Calculated properties

Crystal, Space group, Case, Method, Remark, Result
Cu2SiS2Se, Imm2, -, r2SCAN meta-GGA, doubtful, mh* (harmonic average over directions) 1.100 m_0
TaMn4Ru, F-43m, -, rSCAN, -, density of states within about 0.4 eV of the Fermi energy 1.151 states/eV per atom
CuAl4, I4/mmm, "(110) surface, 8.0 Å film", r2SCAN+rVV10, doubtful, density of states within about 0.2 eV of the Fermi energy 0.325 states/eV per atom
Ta2VMo3, "R-3m, no. 166", -, r2SCAN+SOC, -, cell volume per atom 16.4 Å³ per atom
ordered LiIn0.5Ga0.5Se2, "I-4, no. 82", "Pb dopant on a Ga site (PbGa), 1 out of 5", DFT (PBEsol), -, net μ_spin per cell 1 μB; largest atomic spin magnetic moment 0.130 μB
alpha-MnSO4, -, -, DFT (PBEsol), -, net spin moment 0.83 μB per atom
YSc2Ga3N6, "C2/m, no. 12", "neutral Ga vacancy defect (VGa) (site 1 of 2), 36-site supercell, all Δμ = 0 relative to the elemental phases", r2SCAN+D3(BJ), -, formation energy E_f 6.18 eV
In3NSb2, I-4m2, "Cd substituting for In (next to 4 Sb), 1 in 15", r2SCAN+SOC, -, density of states within about 0.4 eV of the Fermi energy 0.246 states/eV per atom
Hg2ZnTe3, "I-4m2, no. 119", "Bi dopant on a Te site (BiTe) (next to 4 Hg), 1 out of 15", r2SCAN+D4+SOC, doubtful: it includes the strain energy of another functional's geometry, substitution energy 1.28 eV
RbLiZnO2, "I-4m2, no. 119", "Cd dopant on a Li site (CdLi), 1 out of 5", SG4, doubtful: it includes the strain energy of another functional's geometry, substitution energy 3.95 eV
ordered CaMg1.5Zn0.5, "P63/mmc, no. 194", "neutral N interstitial (N(i)), 36-atom host supercell", SG4, -, density of states within about 0.4 eV of the Fermi energy 0.577 states/eV per atom
CoCu3Al6, "P3m1, no. 156", "Zn dopant on an Al site (ZnAl) (site 6 of 6), 1 out of 18", DFT (PBEsol), -, substitution energy 0.08 eV
Ga3TeSeS, "Cm, no. 8", "nanosheet, 2 ML", PBEsol+D3(BJ), doubtful, electron affinity χ 3.86 eV
fct CoPt, -, "As dopant on a Pt site (AsPt), 1 out of 16", DFT (PBEsol), -, density of states within about 0.4 eV of the Fermi energy 1.185 states/eV per atom; DOS spin polarization near EF -56.22 %; net μ_spin per cell 34.26 μB; largest atomic spin magnetic moment 1.857 μB
HfPt2Au, "P4/mmm, no. 123", "(110) face, thickness t = 7.3 Å", r2SCAN meta-GGA, -, specific surface energy 1.42 J/m²
alpha-Sn, Fd-3m, "Co substituting for Sn, 1 in 32", HSE06 hybrid DFT, -, largest atomic spin magnetic moment 2.293 μB